Computed values

At the r2SCAN level, Sn₂Zn₃Se₅ in I4/mmm shows a density of 6.176 g/cm³, a mean distance to the nearest neighbour of 2.688 Å, a lattice constant a of 4.010 Å, a lattice constant c of 27.71 Å and a mean distance from the Zn site to its 6 nearest neighbours of 2.796 Å.
At the LDA+U level, Ti4Co3IrAs4 in P-43m shows a volume of 14.3 Å³/atom.